DFT results

| Crystal | Space group | System | Theory | Remark | Result |
|---|---|---|---|---|---|
| MoWS3Te | - | ultrathin sheet | r2SCAN meta-GGA | doubtful | ionization potential 6.1 eV |
| Tl3AsSe2S | Cm, monoclinic | V_{As}^0 center, 28-atom cell, from the pure elements | PET-OMat-S (machine-learned potential) | - | defect formation energy 1.4 eV |
| rock-salt LaAs | Fm-3m | - | revPBE | doubtful | density of states within about 0.2 eV of the Fermi level 0.114 states/eV per atom |
| Zr2HfS6 | - | V_{S}^0 center (next to 1 Hf and 2 Zr) in a sheet, 27-atom cell, from the pure elements | DFT (PBEsol) | - | defect formation energy 3.1 eV |